[HISS] AlNaP2Se6, neutral Al vacancy (V_Al) in a sheet, supercell size: 40 atoms: computed widest gap near the Fermi level = 2.475 eV, net spin moment of the cell = 3 μB, largest spin moment on one atom = 0.274 μB
[GGA-PBEsol] Y2Fe2CSn2 (space group C2/m), (010) surface, 4.1 Å film: mean distance to the nearest neighbour = 2.141 Å, distance between the film's outermost nuclei = 3.075 Å, shortest distance between two atoms = 1.740 Å
[BEEF-vdW] Cu2AgAu2Pd2 (space group C2/m), (0 0 1) surface, 11.8 Å thick film: work function = 4.91 eV
[GGA-PBEsol] Ga8P5As3 (space group P3m1), Ge substituting for Ga (site 2 of 8), 1 in 24: substitution energy = 1.42 eV
[r²SCAN+SOC] PtCa2As2 (space group C2/m), (1 1 0) surface, 7.9 Å thick film (remark: doubtful: it includes the strain energy of another functional's geometry): surface energy = 0.99 J/m²
[PET-OMAD-S (machine-learned potential)] Cu2RhMg3 (space group P-3m1), (10-10) surface, 3.8 Å thick film: surface energy = 1.25 J/m²
[r²SCAN+D3(BJ)] UNa2O4 (space group Pbam), (1 0 0) surface, 5.7 Å thick film: surface energy = 0.75 J/m²
[GGA-PBEsol] PtPd8Te6 (space group P1), dopants far apart: density of states within about 0.4 eV of the Fermi level = 0.531 states/eV per atom, interaction energy of the pair (negative for attraction) = 0.084 eV
[GGA-PBEsol] TaSnSe2 (space group P-6m2), (11-20) surface, 8.5 Å film: density of states within about 0.2 eV of the Fermi level = 0.382 states/eV per atom
[GGA-PBEsol] Sc2SbSe (space group R-3m), Ta substitutional on Sc (Ta_Sc), 1/14 substitution: density of states within about 0.4 eV of the Fermi level = 0.426 states/eV per atom
[LDA] In4N3P (space group Pm), C substitutional on N (C_N) (site 2 of 3), 1/12 substitution (remark: doubtful): net spin moment of the cell = 0.111 μB, largest spin moment on one atom = 0.018 μB
[r²SCAN-L] InPt2La2 (space group P4/mbm): density of states within about 0.4 eV of the Fermi level = 0.643 states/eV per atom
[HSE] Ga2Al2BAs5 (space group R3m), (11-20) surface, 3.9 Å film: mean distance to the nearest neighbour = 2.269 Å, distance between the film's outermost nuclei = 2.627 Å, shortest distance between two atoms = 1.973 Å
[sX-LDA] Al3In2P4Sb (space group R3m), (11-20) surface, 4.1 Å thick film: electron affinity = 3.75 eV
[LDA] Ni2PtRu (space group I-4m2): computed band gap = 0.00 eV
[vdW-DF2] Al4NiPt3 (space group P4/mmm), neutral Pt vacancy (V_Pt) (14-fold site), 32-atom supercell, elemental reference states (remark: doubtful: it includes the strain energy of another functional's geometry): formation energy = 0.20 eV
[HSE] Ti2Al2BaO8 (space group P-3), (10-11) surface, 4.1 Å thick film: mean distance to the nearest neighbour = 1.766 Å, distance between the film's outermost nuclei = 2.507 Å, shortest distance between two atoms = 1.681 Å
[TASK] orthorhombic SnZnN2 (space group Pna21), (1 0 0) surface, 8.8 Å thick film: ionization potential = 4.90 eV
[MACE-MPA-0 (machine-learned potential)] AuMgBa (space group P-62m): lowest optical phonon at the zone centre (negative if imaginary) = 18.99 cm⁻¹
[HSE] Zn2IrMgO6 (space group R3), neutral Ir vacancy (V_Ir), supercell size: 40 atoms (remark: doubtful: the run may have ended in a false, metastable or unconverged electronic or spin state): density of states within about 0.4 eV of the Fermi level = 0.318 states/eV per atom
[GGA-PBEsol] AlCo4Mn2Si (space group C2/m): density of states within about 0.4 eV of the Fermi level = 0.444 states/eV per atom, spin polarisation near the Fermi level = 78.95 %, largest spin moment on one atom = 2.737 μB
[HISS] Zn3CdSe2Te2 (space group Cm), (0 1 0) surface, 4.2 Å thick film: computed band gap = 3.74 eV
[r²SCAN+D3(BJ)] TiHf4SSe9 (space group Cm): volume = 24.4 Å³ per atom
[GGA-PBEsol] Al2Pd7Sr3 (space group C2/m), neutral Al on the Sr site (Al_Sr) (16-fold site), supercell size: 36 atoms: density of states within about 0.4 eV of the Fermi level = 0.393 states/eV per atom
[PET-MAD-S 1.6 (machine-learned potential)] CdScCsBr6 (space group P312): volume = 38.8 Å³ per atom
[HISS] InPdBa (space group C2/m), (0 0 1) surface, 22.8 Å thick film (remark: doubtful: it includes the strain energy of another functional's geometry): surface energy = 0.41 J/m²
[PET-OMat-S (machine-learned potential)] ScZnIn2 (space group Cmcm): bulk modulus = 58 GPa
[r²SCAN] Fe5VS8 (space group Pm): formation energy = -0.39 eV per atom
[GGA-PBEsol] PdHf4 (space group I4/mmm): formation energy = -0.28 eV per atom
[r²SCAN] NbRb3SeSTe2 (space group Cm): bulk modulus = 13 GPa
[PET-OMat-S (machine-learned potential)] Cu2Pt3 (space group C2/m): volume = 14.3 Å³ per atom
[GGA-PBEsol] Ta3Te4 (space group P63/m), (0001) surface, 3.6 Å thick film: surface energy = 0.58 J/m²